Calculated properties

When TaW2 (I4/mmm) is calculated with WC, the electronic density of states near the Fermi level (within about 0.2 eV) is 0.379 states/eV per atom and the mean carrier speed at the Fermi energy is 8.131 10⁵ m/s.
When Si2GeSn (P3m1) (-3% biaxial strain in the (0001) plane) is calculated with r²SCAN (remark: doubtful: the gap is so narrow that the bands may be crossed or inverted), the computed min. direct gap is 0.297 eV.
When MoS2Se6W3 (P3m1) (uniaxial strain ∥ [11-20]: -1.2%) is calculated with GFN1-xTB (tight binding), the average volume per atom is 18.3 Å³ per atom.
We ran GGA-PBEsol on HfMoV2O8 (P2) and found that its enthalpy of formation is -2.54 eV atom⁻¹.
We ran LDA on RbC8 (rubidium graphite) (P6/mmm) (uniaxial strain ∥ [0001]: -1%) and found that its average volume per atom is 12.8 Å³ per atom.
We ran PBE0 on AlInN4Sc2 (P3m1) and found that its computed energy gap is 3.52 eV.
When Li2S3 (Cmc21) is calculated with r2SCAN+D3(BJ), the hole effective mass m_h* harmonically averaged over directions is 1.334 m_0.
We ran GGA-PBEsol on Mo3Ta3W (R3m) (-1.5% (0001) biaxial strain) and found that its out-of-plane strain ε_⊥ for the (0001) orientation is 1.776 %.
We ran vdW-DF-C09 on trigonal Te (P3121) (at 6 GPa) and found that its frequency of the lowest Γ-point optical mode (negative values denote imaginary frequencies) is 67.08 1/cm.
We ran GGA-PBEsol on TiMoN2 (P3m1) (-4.5% biaxial strain in the (10-10) plane, other dimensions held) and found that its avg. NN distance r_NN is 2.058 Å, its shortest Mo–neighbor distance in the first coordination shell is 2.096 Å and its maximum first-shell Mo–neighbour separation r_max is 2.113 Å.
We ran r²SCAN on AgInW2O8 (silver indium tungstate) (P2/c) (-0.8% (001) biaxial strain) and found that its maximum first-shell W–neighbour separation r_max is 2.203 Å and its out-of-plane strain ε_⊥ for the (001) orientation is 0.640 %.
We ran GGA-PBEsol on CdHgTe2 (P-4m2) and found that its a is 4.610 Å, its unit-cell edge length c is 6.505 Å, its ρ is 6.826 g/cc and its avg. NN distance r_NN is 2.818 Å.
We ran GGA-PBEsol on AsFe4P (P4mm) (+1.2% (001) biaxial strain) and found that its average volume per atom is 11.7 Å³ per atom.
We ran PET-OMat-S (machine-learned potential) on Fe3Co2O5 (R-3m) (-1% uniaxial strain along [0001]) (remark: doubtful: it relaxed to a cell whose proportions differ from the given one's by over 8%) and found that its average volume per atom is 10.3 Å³ per atom.
When AsCd2Li2N (R3m) is calculated with PET-OMat-S (machine-learned potential), the average volume per atom is 17.0 Å³ per atom.
When Nb (Im-3m) is calculated with GGA-PBEsol (remark: doubtful), the avg. NN distance r_NN is 2.829 Å and the avg. NN distance at the Nb site (8 neighbors) is 2.829 Å.